| compound | symmetry | case | functional | remark | result | measured |
|---|---|---|---|---|---|---|
| trigonal thallium bismuth chloride TlBiCl6 | P312, #149 | on the lattice of InBiCl6 | vdW-DF | without LO-TO splitting | top zone-centre optical mode 242 1/cm | - |
| YAlN2 | I-42d | - | PBEsol | - | formation enthalpy -1.46 eV atom⁻¹ | - |
| monoclinic ordered NbAs0.5P0.5 | Pc, #7 | +1.8% shear strain between [100] and [010] | r2SCAN | - | minimum optical phonon frequency ω_min at the Γ point (imaginary modes negative) 142.2 1/cm | - |
| trigonal calcium lanthanum silver arsenide CaLaAg2As2 | P-3m1, #164 | - | HSE06 | doubtful: it includes the strain energy of another functional's geometry | formation enthalpy -0.88 eV atom⁻¹ | - |
| tetragonal BeCN2 | I-4m2, #119 | -1% uniaxial strain along [001] | MN15-L | - | theoretical band gap Eg 4.34 eV | - |
| orthorhombic SiSSe | Ima2, #46 | - | SevenNet-0+D3(BJ) (machine-learned potential) | - | atomic volume 25.2 Å³ per atom | - |
| rhombohedral BaPdInGa intermetallic | R3m, #160 | - | PBEsol | - | near-Fermi-level density of states (DOS, window half-width ≈ 0.2 eV) 0.728 states/eV per atom; average vF 4.171 10⁵ m/s; Voigt–Reuss–Hill shear modulus 21.32 GPa; VRH-averaged elastic modulus E 56.36 GPa; C11 94.67 GPa; C12 48.91 GPa | - |
| Cd4S2SeTe | R3m | - | PBEsol | without LO-TO splitting | top zone-centre optical mode 285 1/cm | - |
| TiPdNiSi | F-43m | - | MACE-MPA-0 (machine-learned potential) | without LO-TO splitting | top zone-centre optical mode 252 1/cm | - |
| trigonal AlPSiS | P3m1, #156 | on the lattice of AlAsSiS | HSE06+D3(BJ) | - | theoretical Eg^dir 2.686 eV | - |
| rhombohedral potassium zinc phosphide KZn4P3 | R-3m, #166 | - | PET-OMat-S (machine-learned potential) | without LO-TO splitting | top zone-centre optical mode 310 1/cm | - |
| Sr4HfPbO8 | P2/m | - | PBEsol | - | minimum optical phonon frequency ω_min at the Γ point (imaginary modes negative) 37.34 1/cm; average ε∞ 4.346; static refractive index n(0) averaged over directions 2.085 | - |
| tetragonal Zr5Ru3 intermetallic | P4/mmm, #123 | - | HSE06 | - | near-Fermi-level density of states (DOS, window half-width ≈ 0.2 eV) 0.528 states/eV per atom | - |
| Ta2RuNiSn2 | I-42d | - | r2SCAN+rVV10 | - | formation enthalpy -0.29 eV atom⁻¹ | - |
| monoclinic ordered GeS0.8Te0.2 | C2/m, #12 | - | r2SCAN | - | density 4.777 g/cc; average nearest-neighbour interatomic distance 2.560 Å; a 12.98 Å; b-axis lattice constant 3.906 Å; lattice parameter c 9.718 Å; interaxial angle β in the conventional cell 119.1 ° | - |
| hexagonal LaSeF | P63/mmc, #194 | - | PBEsol | without LO-TO splitting | top zone-centre optical mode 306 1/cm | - |
| trigonal MgPd3Pt2 intermetallic | P-3m1, #164 | on the lattice of MgPd3Ag2 | r2SCAN | - | average nearest-neighbour interatomic distance 2.702 Å; mean Pt-site bond distance (CN = 14) 2.922 Å | - |
| TiHfNiAu | P4mm | - | SevenNet-l3i5 (machine-learned potential) | without LO-TO splitting | top zone-centre optical mode 198 1/cm | - |
| monoclinic Zr2Co2FeNi intermetallic | C2/m, #12 | - | EAM (force field) | without LO-TO splitting | top zone-centre optical mode 384 1/cm | - |
| CuSi2P3 | Imm2 | -3% biaxial strain in the (100) plane, other dimensions held | mBEEF | - | E_strained − E_unstrained 28.04 meV per atom; average in-plane stress (σxx + σyy)/2 (tensile > 0) -8.983 GPa | - |
| rhombohedral B2NP | R3m, #160 | +1.5% biaxial strain in the (0001) plane | HISS | - | atomic volume 8.8 Å³ per atom | - |
| S | C2221 | - | BEEF-vdW | - | theoretical band gap Eg 1.87 eV | S (Fddd): band gap 2.65 eV (direct) |
| trigonal strontium beryllium phosphide SrBe2P2 | P-3m1, #164 | - | MS2 | doubtful | electron effective mass 0.43 m0 | - |
| B5N3PAs | Imm2 | - | mBEEF | - | formation enthalpy -0.35 eV atom⁻¹ | - |